Calculated properties

| formula | symmetry | case | theory | remark | result |
|---|---|---|---|---|---|
| interstitial Ag in amorphous AlN | - | averaged over cells with only the lowest-energy site of each counted | r2SCAN | not checked against measurements; a learned potential made the glass | (-/+) thermodynamic transition level above the valence band edge 1.82 eV |
| ordered AlSb0.125As0.875 | F-43m | substitutional bismuth impurity at the aluminum site, ordered alloy, 16e site, 4 As neighbours at a mean 2.48 Å | G0W0@r²SCAN + r²SCAN relaxation energies | spin-orbit coupling matters here, and is left out; a charge may not be stable; not converged with the cell's size; not checked against measurements | (+/2+) thermodynamic transition level above the valence band edge 0.27 eV |
| B3 AlSb | - | substitutional barium impurity at the aluminum site | r²SCAN+rVV10 with HSE06 band edges | spin-orbit coupling matters here, and is left out; this method missed its lab check | (-/0) thermodynamic transition level above the valence band edge 0.85 eV; (-/0) thermodynamic transition level below the conduction band edge 0.90 eV |
| w-AlN | - | substitutional scandium impurity at the aluminum site adjacent to a substitutional silicon impurity at the aluminum site, charge-state-specific ground-state geometry | HSE06 | not checked against measurements | (-/0) thermodynamic transition level above the valence band edge 5.28 eV; ∂(ε(0/-1) − E_VBM)/∂P 18 meV/GPa; d[EC − ε(0/-1)]/dP 25 meV/GPa |
| wurtzite GaN | - | substitutional arsenic impurity at the nitrogen site adjacent to a substitutional fluorine impurity at the nitrogen site, spin state with total moment 0 μB for defect charge +2 and 1 μB for defect charge +1, metastable form of the defect at charge +2 | HISS | one charge is never the lowest (negative U); this method missed its lab check | (+/2+) thermodynamic transition level above the valence band edge 2.91 eV; (+/2+) thermodynamic transition level below the conduction band edge 1.15 eV |
| Ga7AlAs8 | F-43m | interstitial Mn, an ordered alloy | r²SCAN with HSE06 band edges | a lower state may be missing; spin-orbit coupling matters here, and is left out; less sure for a partly filled d or f shell | (+/2+) thermodynamic transition level above the valence band edge 0.94 eV; (+/2+) thermodynamic transition level below the conduction band edge 0.54 eV |
| α-quartz SiO2 | P3_221 | substitutional gold impurity at the silicon site, charge-state-specific ground-state geometry | HSEsol | not checked against measurements | (-/0) thermodynamic transition level above the valence band edge 2.16 eV |
| Ga3AlP4 | P-43m | interstitial Ar, an ordered alloy | HSE06 | the carriers may be the host's own; a lower state may be missing; this method missed its lab check | (0/2+) thermodynamic transition level above the valence band edge 0.63 eV; (0/2+) thermodynamic transition level below the conduction band edge 1.65 eV |
| Ge4Se3S | P-1 | Bi on Se's site, an ordered alloy, on the 2i site with 3 Ge neighbours at a mean 2.57 Å | DD-RSH-CAM | spin-orbit coupling matters here, and is left out; may be too deep; a charge may not be stable; a less sure level; this method missed its lab check | (0/+) thermodynamic transition level above the valence band edge 0.30 eV; (0/+) thermodynamic transition level below the conduction band edge 1.11 eV |
| m-HfO2 | - | substitutional zirconium impurity at the hafnium site adjacent to a substitutional zirconium impurity at the hafnium site, total spin moment of 0 μB in the 0 charge state and 1 μB in the -1 charge state | HISS | this method missed its lab check | (-/0) thermodynamic transition level above the valence band edge 6.25 eV; (-/0) thermodynamic transition level below the conduction band edge 0.33 eV |
| ordered Ga0.5Al0.5Sb | P-4m2 | interstitial sodium, ordered phase of the alloy | DD-RSH-CAM + a hydrogenic model with r²SCAN's band mass | a lower state may be missing; spin-orbit coupling matters here, and is left out; this method missed its lab check | (0/+) thermodynamic transition level above the valence band edge 1.15 eV; (0/+) thermodynamic transition level below the conduction band edge 0.01 eV |
| rutile TiO2 | P42/mnm | interstitial Mo | HSE06 | a lower state may be missing; less sure for a partly filled d or f shell; a charge may not be stable; the host's gap is unsure; this method missed its lab check | (2+/3+) thermodynamic transition level above the valence band edge 2.80 eV; (2+/3+) thermodynamic transition level below the conduction band edge 0.62 eV; (+/2+) thermodynamic transition level above the valence band edge 2.98 eV; (+/2+) thermodynamic transition level below the conduction band edge 0.44 eV; (0/+) thermodynamic transition level above the valence band edge 3.07 eV; (0/+) thermodynamic transition level below the conduction band edge 0.35 eV |